Relaxed structures from a DFT study of these cases:
- an O vacancy with added 2 H near the interface of amorphous Al2O3 on β-Ga2O3(-201)
- an O vacancy near the interface of amorphous Al2O3 on β-Ga2O3(-201)

They can include metastable forms and reference structures, such as a clean host or a free molecule. Learned potentials proposed many of the starting structures, and made any amorphous part.

A periodic cell (Al48Ga60H2O161, charge +2), relaxed in r2SCAN:
271
Lattice="10.5862 0 0 0.3246 10.5813 0 0 0 25.3893" pbc="T T T"
Al 0.475 9.934 0.042
Ga 5.982 8.683 0.137
Ga 3.692 6.659 0.235
Ga 7.837 0.149 0.425
Ga 9.894 2.246 0.377
Ga 1.702 4.238 0.455
O 3.392 4.858 0.827
O 5.459 6.946 0.793
O 7.62 9.077 1.038
O 0.998 2.673 1.094
O 0.419 5.524 1.086
O 4.779 9.957 1.103
O 9.599 0.471 1.189
O 3.897 1.916 1.239
O 6.213 4.026 1.167
O 8.402 6.141 1.17
O 6.665 1.442 1.259
O 2.619 7.698 1.286
O 10.498 8.496 1.315
O 1.859 10.433 1.319
O 8.815 3.394 1.401
Ga 6.465 5.886 2.03
Ga 4.352 3.764 2.091
Ga 2.09 1.602 2.238
Ga 1.05 7.188 2.249
Ga 8.7 8.027 2.195
Ga 3.224 9.279 2.166
Ga 5.077 0.795 2.421
Ga 7.278 2.902 2.487
Ga 9.387 4.951 2.486
Ga 10.851 10.112 2.639
O 4.948 5.311 3.138
O 2.775 3.211 3.17
O 7.13 7.362 3.164
O 3.326 0.387 3.298
O 5.514 2.526 3.335
O 9.902 6.718 3.266
O 7.673 4.64 3.362
O 2.078 6.036 3.436
O 4.293 8.195 3.424
O 1.498 8.832 3.412
O 0.638 1.077 3.497
O 9.269 9.447 3.467
O 6.462 10.261 3.515
O 8.332 1.771 3.604
O 10.525 3.931 3.575
Ga 3.791 6.501 3.953
Ga 5.994 8.539 4.014
Ga 1.665 4.36 4.065
Ga 7.801 0.105 4.155
Ga 10.017 2.265 4.151
Ga 3.192 0.528 5.15
Ga 9.754 6.887 5.13
Ga 5.376 2.654 5.186
Ga 7.557 4.775 5.206
Ga 1.384 8.958 5.247
O 4.888 0.971 5.73
O 9.258 5.217 5.742
O 7.066 3.093 5.765
O 0.841 7.291 5.76
O 3.062 9.447 5.767
O 4.223 3.847 5.941
O 1.488 4.495 5.934
O 6.407 5.973 5.94
O 3.663 6.617 5.866
O 5.863 8.72 5.903
O 7.684 0.266 6.001
O 2.057 1.72 5.961
O 9.864 2.393 6.002
O 8.608 8.058 5.956
O 10.793 10.168 5.988
Ga 4.847 5.396 6.923
Ga 1.899 6.237 6.948
Ga 7.05 7.494 6.949
Ga 4.1 8.358 6.935
Ga 0.501 1.139 6.973
Ga 8.102 2.03 7.008
Ga 2.669 3.261 6.954
Ga 10.284 4.146 6.98
Ga 9.231 9.592 6.975
Ga 6.253 10.487 6.965
O 9.31 0.776 8.008
O 6.543 1.448 8.022
O 0.909 2.904 7.988
O 8.731 3.567 8.032
O 3.103 5.029 7.98
O 0.352 5.656 8.017
O 5.276 7.134 7.973
O 2.531 7.779 7.968
O 7.46 9.234 7.992
O 4.722 9.893 7.994
O 1.526 0.079 8.23
O 3.695 2.207 8.208
O 5.88 4.351 8.209
O 8.07 6.437 8.23
O 10.248 8.544 8.249
Ga 3.233 0.511 8.737
Ga 5.381 2.672 8.727
Ga 7.571 4.766 8.79
Ga 9.774 6.85 8.771
Ga 1.378 8.964 8.751
Ga 9.2 0.901 9.847
Ga 0.77 3.053 9.83
Ga 2.964 5.166 9.833
Ga 5.159 7.258 9.826
Ga 7.35 9.348 9.835
O 0.291 1.374 10.429
O 2.46 3.492 10.412
O 4.646 5.605 10.448
O 6.842 7.69 10.445
O 9.002 9.836 10.486
O 3.121 0.647 10.61
O 5.266 2.8 10.612
O 10.197 4.232 10.639
O 4.003 8.446 10.622
O 1.243 9.101 10.624
O 6.207 10.553 10.642
O 8.043 2.084 10.668
O 7.449 4.88 10.673
O 1.815 6.349 10.66
O 9.648 6.991 10.652
Ga 6.429 1.569 11.52
Ga 1.357 0.279 11.591
Ga 3.508 2.422 11.62
Ga 2.447 7.88 11.643
Ga 10.09 8.721 11.634
Ga 4.631 9.979 11.614
Ga 8.656 3.654 11.657
Ga 5.679 4.544 11.694
Ga 0.247 5.769 11.657
Ga 7.877 6.615 11.682
O 1.993 1.8 12.646
O 10.701 10.271 12.639
O 4.73 1.171 12.674
O 6.914 3.269 12.738
O 4.119 3.95 12.669
O 6.318 6.059 12.724
O 8.537 8.155 12.678
O 2.856 9.622 12.652
O 9.095 5.411 12.761
O 0.664 7.549 12.775
O 9.709 2.587 12.859
O 1.275 4.704 12.853
O 5.663 8.91 12.865
O 7.472 0.484 12.989
O 3.438 6.866 12.955
Ga 9.317 0.905 13.409
Ga 0.837 3.017 13.358
Ga 2.951 5.164 13.422
Ga 5.137 7.254 13.472
Ga 7.353 9.238 13.455
H 6.986 0.983 13.744
Al 2.723 9.752 14.414
Al 4.569 1.198 14.46
Al 6.88 3.378 14.534
Al 9.123 5.507 14.567
Al 0.517 7.682 14.58
O 6.287 1.66 14.863
O 4.383 10.152 14.927
O 1.229 0.279 15.134
O 8.548 3.875 15.063
O 10.742 6.012 15.102
O 9.029 1.059 15.234
O 0.747 2.953 15.204
O 5.659 4.502 15.233
O 2.852 5.079 15.244
O 2.108 8.271 15.158
O 3.488 2.316 15.327
O 7.989 6.66 15.335
O 5.316 7.343 15.332
O 7.238 9.468 15.284
O 9.93 8.786 15.419
Al 1.834 1.722 16.006
Al 6.417 6.042 15.963
Al 9.709 2.803 16.14
Al 3.98 3.911 16.061
Al 7.18 0.621 16.177
Al 5.492 9.02 16.177
Al 10.437 10.39 16.222
Al 1.336 5.229 16.41
Al 8.437 8.218 16.418
O 5.569 0.107 17.033
Al 2.287 8.357 16.964
O 0.064 1.444 17.138
O 10.421 4.247 17.168
O 1.472 6.824 17.331
O 3.908 9.048 17.26
O 8.683 10.302 17.279
O 2.562 4.205 17.43
O 6.981 5.142 17.416
O 6.74 8.037 17.357
O 2.569 1.053 17.545
O 0.994 9.518 17.459
O 4.967 3.486 17.585
Al 6.778 3.195 17.722
O 9.306 7.171 17.723
Al 4.04 0.133 17.935
Al 1.035 0.483 18.318
Al 8.214 5.929 18.377
Al 3.753 4.131 18.71
Al 0.352 7.427 18.725
Al 7.808 0.495 18.895
Al 10.433 4.118 18.904
O 6.644 1.92 19.075
O 8.627 4.239 19.124
Al 6.632 8.245 19.144
O 4.188 5.565 19.629
O 0.22 5.744 19.567
O 2.109 7.912 19.61
O 4.386 0.452 19.662
O 7.493 6.761 19.745
O 4.928 8.348 19.706
O 7.563 9.601 19.74
O 0.57 2.846 19.836
O 9.177 0.706 19.909
O 10.305 8.58 19.943
O 1.189 0.161 19.971
O 3.532 2.951 20.004
H 8.213 3.999 19.969
Al 3.615 7.178 20.111
Al 5.247 2.087 20.271
Al 4.43 9.721 20.808
Al 10.575 1.255 20.948
Al 2.003 3.05 20.869
O 5.911 3.731 20.945
Al 1.252 9.093 20.874
Al 9.084 9.591 20.927
Al 5.059 5.295 21.323
Al 0.362 5.812 21.332
Al 8.003 6.514 21.446
O 1.688 4.641 21.691
O 9.25 5.221 21.811
O 4.107 6.849 21.786
O 2.934 9.417 21.775
O 10.622 10.233 21.94
O 5.442 1.484 21.954
O 1.598 1.802 21.98
O 0.928 7.324 22.009
O 8.666 8.04 21.963
O 6.42 6.239 22.091
O 5.573 9.316 22.08
O 9.524 2.222 22.233
O 8.167 10.572 22.314
O 4.307 4.37 22.713
Al 6.182 0.071 22.755
Al 5.652 3.134 22.77
Al 5.491 7.644 22.842
Al 8.927 3.732 22.941
Al 9.273 0.658 23.244
Al 2.685 4.751 23.191
O 7.224 3.715 23.503
Al 3.118 9.41 23.574
Al 1.761 1.714 23.714
Al 8.64 8.282 23.724
Al 1.003 7.368 23.75
O 6.928 7.957 24.004
O 3.081 0.528 24.11
O 2.094 3.401 24.168
O 2.224 6.132 24.215
O 9.887 7.034 24.248
O 4.281 8.157 24.187
O 1.538 8.954 24.268
O 0.251 1.027 24.37
O 5.301 2.417 24.403
O 9.8 4.162 24.418
O 9.423 9.731 24.413
O 6.224 10.499 24.506
O 8.284 1.676 24.675
Al 4.515 0.974 25.154
Al 6.841 2.886 25.168
Al 9.605 5.661 25.319

A periodic cell (Al48Ga60H2O161, charge +2), relaxed in r2SCAN:
271
Lattice="10.5862 0 0 0.3246 10.5813 0 0 0 25.3893" pbc="T T T"
Al 0.489 9.931 0.047
Ga 5.994 8.68 0.145
Ga 3.703 6.651 0.248
Ga 7.847 0.15 0.427
Ga 9.903 2.243 0.381
Ga 1.712 4.235 0.454
O 3.404 4.85 0.821
O 5.471 6.943 0.79
O 7.637 9.073 1.03
O 1.01 2.667 1.082
O 0.434 5.522 1.08
O 4.788 9.956 1.099
O 9.61 0.47 1.184
O 3.906 1.913 1.24
O 6.216 4.026 1.17
O 8.411 6.138 1.169
O 6.675 1.445 1.253
O 2.623 7.698 1.281
O 10.507 8.495 1.312
O 1.868 10.432 1.317
O 8.812 3.396 1.386
Ga 6.469 5.883 2.038
Ga 4.357 3.761 2.099
Ga 2.095 1.6 2.241
Ga 8.707 8.025 2.199
Ga 3.229 9.277 2.173
Ga 1.056 7.188 2.255
Ga 5.078 0.795 2.431
Ga 7.281 2.902 2.495
Ga 9.387 4.952 2.492
Ga 10.857 10.111 2.643
O 4.949 5.312 3.138
O 2.775 3.211 3.165
O 7.133 7.363 3.161
O 3.328 0.384 3.3
O 5.517 2.523 3.338
O 9.905 6.719 3.265
O 7.674 4.639 3.363
O 2.085 6.032 3.43
O 4.299 8.188 3.417
O 1.502 8.832 3.412
O 0.642 1.078 3.492
O 9.272 9.449 3.463
O 6.47 10.255 3.506
O 8.341 1.765 3.595
O 10.53 3.925 3.563
Ga 3.793 6.499 3.966
Ga 5.996 8.537 4.021
Ga 1.667 4.359 4.071
Ga 7.804 0.104 4.16
Ga 10.021 2.264 4.158
Ga 9.745 6.891 5.135
Ga 3.186 0.526 5.158
Ga 5.371 2.653 5.196
Ga 7.553 4.774 5.213
Ga 1.375 8.961 5.252
O 4.886 0.965 5.721
O 9.257 5.214 5.731
O 0.838 7.288 5.748
O 7.066 3.088 5.756
O 3.058 9.441 5.761
O 4.213 3.847 5.938
O 1.483 4.493 5.935
O 6.397 5.968 5.944
O 3.657 6.614 5.87
O 5.853 8.717 5.902
O 7.677 0.267 6
O 2.053 1.721 5.965
O 9.862 2.396 6.002
O 8.596 8.061 5.951
O 10.783 10.174 5.984
Ga 4.841 5.387 6.937
Ga 4.087 8.357 6.942
Ga 0.492 1.142 6.983
Ga 8.093 2.032 7.014
Ga 2.669 3.257 6.967
Ga 10.278 4.148 6.984
Ga 1.888 6.238 6.95
Ga 7.038 7.495 6.954
Ga 9.219 9.597 6.981
Ga 6.242 10.488 6.972
O 9.3 0.783 8.009
O 6.535 1.446 8.02
O 0.905 2.907 7.992
O 8.719 3.574 8.022
O 3.091 5.027 7.98
O 0.339 5.663 8.012
O 5.261 7.128 7.976
O 2.514 7.782 7.966
O 7.442 9.234 7.992
O 4.706 9.896 7.991
O 1.521 0.081 8.229
O 3.701 2.205 8.219
O 5.868 4.331 8.222
O 8.056 6.433 8.224
O 10.244 8.54 8.228
Ga 3.224 0.514 8.753
Ga 5.387 2.652 8.784
Ga 7.558 4.764 8.796
Ga 9.756 6.857 8.768
Ga 1.363 8.971 8.754
Ga 0.755 3.052 9.838
Ga 2.949 5.157 9.832
Ga 5.135 7.257 9.831
Ga 7.314 9.366 9.841
Ga 9.161 0.917 9.855
O 0.263 1.378 10.43
O 2.446 3.489 10.424
O 6.815 7.698 10.444
O 8.99 9.826 10.442
O 4.626 5.601 10.454
O 3.094 0.655 10.623
O 10.162 4.237 10.61
O 9.621 7.002 10.644
O 3.971 8.455 10.598
O 1.213 9.111 10.623
O 6.162 10.567 10.634
O 8.003 2.105 10.657
O 5.261 2.779 10.661
O 7.425 4.89 10.675
O 1.798 6.339 10.662
Ga 1.312 0.292 11.613
Ga 6.444 1.527 11.647
Ga 3.497 2.41 11.641
Ga 8.628 3.656 11.645
Ga 0.201 5.772 11.626
Ga 2.416 7.897 11.619
Ga 10.045 8.746 11.647
Ga 4.603 9.983 11.606
Ga 5.662 4.527 11.694
Ga 7.845 6.63 11.688
O 2.834 9.629 12.647
O 4.699 1.179 12.719
O 1.961 1.807 12.658
O 4.086 3.961 12.687
O 6.292 6.052 12.73
O 8.499 8.158 12.685
O 10.665 10.292 12.654
O 6.875 3.292 12.759
O 1.199 4.69 12.825
O 9.064 5.418 12.75
O 0.641 7.552 12.755
O 7.457 0.464 12.902
O 9.658 2.596 12.866
O 3.417 6.893 12.929
O 5.62 8.917 12.864
Ga 2.876 5.196 13.308
Ga 9.172 0.91 13.36
Ga 0.783 3.001 13.368
Ga 7.32 9.339 13.379
Ga 5.123 7.256 13.461
Al 2.732 9.748 14.401
Al 4.612 1.205 14.499
Al 6.842 3.375 14.539
Al 9.091 5.505 14.547
Al 0.5 7.684 14.543
O 4.382 10.158 14.954
O 1.233 0.251 15.146
O 6.236 1.76 15.068
O 8.502 3.891 15.077
O 2.751 5.108 15.135
O 10.705 6.024 15.093
O 2.101 8.257 15.131
O 9.003 1.035 15.235
O 0.713 2.934 15.218
O 3.481 2.325 15.349
O 5.608 4.536 15.274
O 5.292 7.341 15.331
O 7.213 9.444 15.26
O 7.981 6.658 15.352
O 9.933 8.785 15.398
Al 3.918 3.994 15.882
Al 1.815 1.703 16.008
Al 6.41 6.072 15.987
Al 7.213 0.546 16.064
Al 5.486 9.016 16.146
Al 9.646 2.777 16.18
Al 10.47 10.383 16.171
Al 1.314 5.248 16.356
Al 8.442 8.23 16.383
Al 2.286 8.324 16.922
O 5.57 0.085 17.068
O 0.097 1.407 17.132
O 10.494 4.25 17.18
O 8.674 10.268 17.248
O 2.761 4.271 17.345
O 1.485 6.799 17.326
O 3.906 8.989 17.255
O 6.991 5.144 17.445
O 6.745 7.994 17.356
O 2.595 1.016 17.548
H 4.957 2.384 17.502
O 0.996 9.471 17.458
O 5.128 3.331 17.633
O 9.327 7.204 17.711
Al 7.191 3.243 17.865
Al 4.029 0.033 17.96
Al 1.044 0.436 18.311
Al 8.215 6.006 18.364
Al 3.826 4.146 18.707
Al 0.371 7.446 18.711
Al 7.86 0.457 18.862
Al 10.437 4.127 18.905
O 6.729 1.898 19.08
O 8.587 4.231 19.125
Al 6.641 8.259 19.14
O 4.28 5.579 19.589
O 0.193 5.752 19.565
O 2.123 7.883 19.622
O 4.414 0.456 19.667
O 4.937 8.377 19.695
O 7.593 9.593 19.736
O 0.589 2.859 19.828
O 7.503 6.778 19.759
O 9.225 0.683 19.883
O 1.228 0.143 19.968
O 3.561 2.96 19.969
H 8.279 4.098 20.042
O 10.326 8.574 19.951
Al 3.649 7.179 20.094
Al 5.313 2.07 20.272
Al 4.446 9.733 20.828
Al 10.605 1.244 20.942
Al 2.029 3.054 20.854
O 5.943 3.724 20.929
Al 1.274 9.075 20.886
Al 9.11 9.589 20.931
Al 5.099 5.292 21.322
Al 0.378 5.817 21.328
Al 8.024 6.525 21.459
O 1.716 4.651 21.669
O 9.258 5.21 21.792
O 4.139 6.839 21.763
O 2.955 9.411 21.785
O 10.648 10.232 21.939
O 5.47 1.479 21.955
O 1.628 1.806 21.967
O 0.94 7.325 22.015
O 8.69 8.044 21.975
O 6.445 6.233 22.104
O 5.604 9.312 22.076
O 9.547 2.219 22.22
O 8.192 10.579 22.302
O 4.323 4.358 22.689
Al 6.211 0.064 22.76
Al 5.669 3.125 22.778
Al 5.511 7.644 22.848
Al 8.942 3.721 22.942
Al 9.295 0.657 23.245
Al 2.705 4.75 23.183
O 7.238 3.71 23.5
Al 3.13 9.409 23.587
Al 1.778 1.715 23.708
Al 8.658 8.277 23.741
Al 1.018 7.363 23.759
O 6.943 7.957 24.007
O 3.098 0.53 24.106
O 2.108 3.404 24.156
O 2.247 6.131 24.205
O 9.902 7.026 24.249
O 4.297 8.155 24.179
O 1.55 8.952 24.271
O 0.268 1.025 24.361
O 5.316 2.415 24.406
O 9.817 4.163 24.408
O 9.44 9.731 24.409
O 6.242 10.498 24.505
O 8.3 1.674 24.667
Al 4.531 0.97 25.162
Al 6.856 2.885 25.181
Al 9.616 5.653 25.324

A periodic cell (Al48Ga60H2O161, charge +4), relaxed in HSE06:
271
Lattice="10.5862 0 0 0.3246 10.5813 0 0 0 25.3893" pbc="T T T"
Al 0.403 9.963 0.026
Ga 5.921 8.713 0.123
Ga 3.631 6.687 0.232
Ga 7.787 0.175 0.432
Ga 9.837 2.269 0.365
Ga 1.659 4.259 0.424
O 5.404 6.971 0.747
O 3.349 4.877 0.773
O 0.967 2.678 1.021
O 0.378 5.542 1.037
O 7.572 9.092 0.989
O 4.724 9.985 1.084
O 9.549 0.491 1.156
O 6.162 4.047 1.191
O 8.361 6.155 1.163
O 6.626 1.465 1.27
O 3.834 1.919 1.271
O 2.562 7.727 1.271
O 10.444 8.519 1.295
O 1.804 10.451 1.305
O 8.743 3.402 1.378
Ga 6.405 5.918 2.008
Ga 4.296 3.793 2.089
Ga 2.038 1.627 2.233
Ga 1.001 7.208 2.237
Ga 8.653 8.049 2.179
Ga 3.167 9.298 2.172
Ga 5.029 0.82 2.447
Ga 7.237 2.923 2.525
Ga 9.335 4.967 2.471
Ga 10.813 10.129 2.625
O 2.716 3.247 3.133
O 4.895 5.341 3.101
O 7.08 7.385 3.121
O 3.289 0.39 3.306
O 9.872 6.727 3.253
O 5.481 2.535 3.353
O 7.651 4.644 3.376
O 2.042 6.056 3.422
O 4.258 8.206 3.41
O 1.459 8.85 3.401
O 9.223 9.472 3.432
O 0.59 1.103 3.464
O 10.488 3.941 3.546
O 6.432 10.27 3.505
O 8.303 1.781 3.611
Ga 3.753 6.516 3.951
Ga 5.958 8.55 4.005
Ga 1.621 4.385 4.055
Ga 7.769 0.115 4.158
Ga 9.986 2.284 4.154
Ga 9.776 6.858 5.128
Ga 3.216 0.496 5.163
Ga 5.398 2.627 5.212
Ga 7.583 4.745 5.223
Ga 1.4 8.936 5.241
O 4.912 0.942 5.739
O 9.282 5.191 5.746
O 7.089 3.066 5.781
O 0.862 7.268 5.751
O 3.079 9.416 5.765
O 1.506 4.47 5.929
O 3.683 6.59 5.863
O 5.882 8.693 5.899
O 7.705 0.241 6.008
O 2.092 1.687 5.982
O 9.888 2.374 6.009
O 4.25 3.818 5.957
O 6.436 5.935 5.963
O 8.639 8.027 5.967
O 10.822 10.141 6.005
Ga 4.873 5.364 6.926
Ga 1.924 6.212 6.944
Ga 7.075 7.467 6.94
Ga 4.125 8.33 6.935
Ga 0.532 1.115 6.97
Ga 8.128 2.006 7.023
Ga 2.704 3.235 6.954
Ga 10.312 4.121 6.99
Ga 9.258 9.562 6.97
Ga 6.281 10.463 6.979
O 9.342 0.756 8.019
O 6.58 1.417 8.044
O 0.947 2.879 7.997
O 8.76 3.539 8.049
O 3.133 5.002 7.98
O 0.378 5.635 8.01
O 5.309 7.104 7.973
O 2.557 7.754 7.955
O 7.49 9.209 8.001
O 4.749 9.868 7.993
O 3.739 2.189 8.236
O 5.905 4.313 8.239
O 8.093 6.416 8.246
O 1.555 0.064 8.254
O 10.277 8.524 8.265
Ga 3.269 0.492 8.73
Ga 1.415 8.938 8.734
Ga 5.428 2.631 8.776
Ga 7.598 4.742 8.784
Ga 9.803 6.824 8.759
Ga 9.272 0.85 9.847
Ga 0.855 2.995 9.835
Ga 3.05 5.102 9.829
Ga 5.246 7.196 9.819
Ga 7.422 9.31 9.841
O 2.538 3.441 10.439
O 0.355 1.331 10.468
O 4.721 5.554 10.46
O 6.912 7.654 10.468
O 9.081 9.782 10.498
O 3.215 0.597 10.623
O 4.096 8.381 10.624
O 1.34 9.04 10.622
O 5.373 2.73 10.673
O 10.294 4.167 10.679
O 7.524 4.823 10.685
O 1.908 6.282 10.665
O 9.719 6.92 10.658
O 6.315 10.497 10.726
O 8.172 1.967 10.841
Ga 1.462 0.215 11.582
Ga 3.611 2.38 11.641
Ga 0.346 5.713 11.636
Ga 2.546 7.814 11.609
Ga 10.178 8.652 11.614
Ga 4.712 9.917 11.586
Ga 6.52 1.491 11.693
Ga 8.734 3.631 11.672
Ga 5.75 4.493 11.705
Ga 7.949 6.559 11.685
O 2.086 1.746 12.646
O 10.815 10.203 12.63
O 4.189 3.922 12.693
O 6.383 6.022 12.729
O 0.737 7.471 12.749
O 8.622 8.081 12.689
O 2.98 9.573 12.66
O 4.827 1.162 12.75
O 6.984 3.26 12.803
O 9.139 5.328 12.802
O 9.777 2.607 12.94
O 1.351 4.68 12.893
O 5.698 8.885 12.903
O 3.5 6.841 12.98
O 7.521 0.427 13.116
Ga 9.308 0.875 13.108
Ga 0.937 2.972 13.297
Ga 7.414 9.229 13.323
Ga 3.034 5.135 13.447
Ga 5.209 7.214 13.464
Al 2.937 9.681 14.406
Al 4.777 1.211 14.514
Al 0.582 7.581 14.519
Al 6.923 3.383 14.566
Al 9.169 5.389 14.583
O 9.277 0.834 15.027
O 4.555 10.171 15.026
O 1.489 0.296 15.098
O 6.39 1.758 15.133
O 0.187 5.943 15.114
O 2.119 8.278 15.142
O 0.952 2.912 15.189
O 8.611 3.742 15.235
O 5.728 4.508 15.274
O 2.946 5.116 15.278
O 7.993 6.51 15.336
O 5.348 7.367 15.336
O 7.378 9.381 15.271
O 3.703 2.343 15.368
O 10 8.706 15.381
Al 7.583 0.501 15.466
Al 10.834 10.306 15.83
Al 2.123 1.759 15.924
Al 6.369 6.045 15.993
Al 10.017 2.881 16.108
Al 4.083 3.966 16.128
Al 8.461 8.02 16.253
Al 5.518 9.008 16.251
Al 1.393 5.216 16.439
Al 2.242 8.309 16.953
O 10.442 1.399 17.107
O 8.009 0.524 17.224
O 10.502 4.226 17.188
O 3.831 9.003 17.247
O 6.778 8.094 17.332
O 0.994 9.558 17.336
O 2.538 4.129 17.375
O 1.431 6.808 17.357
O 5.818 10.544 17.375
H 8.896 0.876 17.465
O 2.498 1.065 17.54
O 6.734 5.43 17.592
O 4.944 3.696 17.719
O 9.278 7.194 17.658
Al 3.863 0.032 18.024
Al 0.923 0.515 18.233
Al 8.178 6.016 18.406
Al 6.805 0.439 18.533
Al 6.527 3.867 18.682
Al 3.608 4.222 18.738
Al 0.243 7.463 18.727
Al 10.138 4.155 18.915
O 8.375 4.271 18.919
O 6.407 2.034 19.107
Al 6.5 8.238 19.113
O 3.867 5.704 19.613
O 10.55 5.806 19.565
O 1.92 8.022 19.576
O 7.36 9.673 19.648
O 4.215 0.514 19.723
O 4.782 8.415 19.683
O 7.444 6.866 19.753
O 10.128 8.704 19.849
O 0.965 0.242 19.894
O 8.916 0.881 19.926
O 0.358 2.929 19.857
O 3.328 3.019 20.008
Al 3.404 7.298 20.136
H 8.279 1.509 20.287
Al 4.983 2.203 20.253
O 5.731 4.043 20.321
Al 4.297 9.755 20.833
Al 1.801 3.14 20.857
Al 1.055 9.172 20.85
Al 8.887 9.681 20.856
Al 10.468 1.337 20.955
Al 4.927 5.429 21.201
Al 0.197 5.865 21.331
Al 7.897 6.572 21.449
O 1.556 4.727 21.666
O 2.785 9.465 21.737
O 9.12 5.287 21.841
O 3.995 6.942 21.77
O 5.383 1.731 21.936
O 8.54 8.125 21.927
O 10.467 10.301 21.873
O 1.463 1.857 21.951
O 6.287 6.299 22.035
O 0.787 7.394 21.956
O 5.455 9.437 22.079
O 7.705 0.096 22.247
O 9.384 2.271 22.211
O 4.241 4.381 22.537
Al 6.065 0.204 22.742
Al 5.401 7.725 22.831
Al 8.796 3.781 22.933
Al 5.475 3.186 22.993
Al 2.614 4.815 23.123
Al 9.154 0.706 23.231
O 7.083 3.747 23.491
Al 3.022 9.454 23.555
Al 1.67 1.764 23.693
Al 0.921 7.41 23.708
Al 8.556 8.324 23.701
O 6.839 8.005 23.962
O 2.997 0.577 24.076
O 2.059 3.455 24.1
O 2.172 6.191 24.144
O 9.806 7.072 24.211
O 4.198 8.219 24.158
O 1.445 8.996 24.23
O 0.16 1.067 24.327
O 9.687 4.198 24.391
O 9.331 9.779 24.366
O 5.192 2.453 24.528
O 6.129 10.565 24.473
O 8.197 1.707 24.659
Al 4.41 0.95 25.203
Al 6.795 2.878 25.252
Al 9.55 5.695 25.298
